Calculated properties

TeOF₂⁺ formation from gas-phase TeO₂F₂ (e⁻ + TeO₂F₂ → TeOF₂⁺ + O + 2e⁻) was studied in CCSD(T)//ωB97X-D3(BJ) (remark: not checked against measurements), where its thermochemical threshold energy at 0 K equals 13.17 eV. the gas-phase dissociative electron attachment e⁻ + RuCpCl(CO) → RuCpCl⁻ + CO was studied in r²SCAN-D4//ωB97X-D3(BJ) (remark: not checked against measurements; a ground state's spin is unsure), where its thermochemical threshold energy at 0 K equals 1.04 eV. Within ωB97M-V//ωB97X-D3(BJ), the gas-phase dissociative electron attachment e⁻ + Rh(EtCp) → Rh⁻ + EtCp (remark: not checked against measurements; an atom's spin-orbit lowering may be too small) is found to have a thermochemical threshold energy at 0 K of 2.22 eV. the gas-phase ion-pair formation e⁻ + TiF4(PMe3) → TiF3(PMe3)⁺ + F⁻ + e⁻ was studied in B2GP-PLYP-D3(BJ)//ωB97X-D3(BJ) (remark: not checked against measurements), where its thermochemical threshold energy at 0 K equals 8.46 eV. Within ωB97M-V//ωB97X-D3(BJ), the gas-phase dissociative ionization e⁻ + Ru(acac)2(CO) → Ru(acac)(CO) + acac⁺ (rearranged) + 2 e⁻ (acac: acetylacetonato) (remark: not checked against measurements) is found to have a thermochemical threshold energy at 0 K of 12.00 eV. the gas-phase DEA channel ZrCl₂(NH₂)₂ + e⁻ → ZrCl₂(NH₂)⁻ + NH₂ was studied in ωB97M-V//ωB97X-D3(BJ) (remark: not checked against measurements), where its thermochemical threshold energy at 0 K equals 3.30 eV. Within B2GP-PLYP-D3(BJ)//ωB97X-D3(BJ), the gas-phase dissociative ionization e⁻ + GaBr → Ga + Br⁺ + 2 e⁻ (remark: not checked against measurements) is found to have a thermochemical threshold energy at 0 K of 15.86 eV. the gas-phase dissociative ionization e⁻ + tBu-amd → CH3CNC(CH3)3 + NtBu⁺ (rearranged) + 2 e⁻ (parent molecule: the neutral radical of the N,N'-di-tert-butylacetamidinato ligand) was studied in ωB97M-V//ωB97X-D3(BJ) (remark: not checked against measurements), where its thermochemical threshold energy at 0 K equals 9.16 eV. Within CCSD(T)//ωB97X-D3(BJ), gas-phase negative ion formation via e⁻ + MoHF → MoH + F⁻ (remark: not checked against measurements) is found to have a thermochemical threshold energy at 0 K of 1.67 eV. the ionizing collision of an electron with a free Si₂HCl₅ molecule producing SiHCl₂SiCl₂ + Cl⁺ + 2e (parent molecule: pentachlorodisilane) was studied in PBE0-D3(BJ)//ωB97X-D3(BJ) (remark: not checked against measurements), where its thermochemical threshold energy at 0 K equals 17.45 eV. the gas-phase dissociative electron attachment e⁻ + Pt(CO)2(CNMe) → Pt(CO)2⁻ + CNMe (CNMe: methyl isocyanide) was studied in r²SCAN-D4//ωB97X-D3(BJ) (remark: not checked against measurements), where its thermochemical threshold energy at 0 K equals 0.22 eV. the P(NH₂)₂⁺ + NH₂⁻ channel in the electron-impact ion-pair dissociation of gas-phase P(NH₂)₃ was studied in r²SCAN-D4//ωB97X-D3(BJ) (remark: not checked against measurements), where its thermochemical threshold energy at 0 K equals 8.84 eV. Within r²SCAN-D4//ωB97X-D3(BJ), the gas-phase dissociative electron attachment e⁻ + Zr(MeCp)Me(OMe) → ZrMe(OMe)⁻ + MeCp (remark: not checked against measurements) is found to have a thermochemical threshold energy at 0 K of 3.87 eV. the gas-phase dissociative ionization e⁻ + Rh(MeCp)(cod) → Rh(MeCp)⁺ + cod + 2 e⁻ (cod: 1,5-cyclooctadiene) was studied in B2GP-PLYP-D3(BJ)//ωB97X-D3(BJ) (remark: not checked against measurements), where its thermochemical threshold energy at 0 K equals 10.44 eV. Within r²SCAN-D4//ωB97X-D3(BJ), the gas-phase dissociative ionization e⁻ + SiMe2(iPr) → SiMe(iPr)⁺ + CH3 + 2 e⁻ (remark: not checked against measurements) is found to have a thermochemical threshold energy at 0 K of 10.00 eV. the gas-phase DEA reaction CoBr(CO) + e⁻ → Co(CO)⁻ + Br was studied in CCSD(T)//ωB97X-D3(BJ) (remark: not checked against measurements), where its thermochemical threshold energy at 0 K equals 3.11 eV.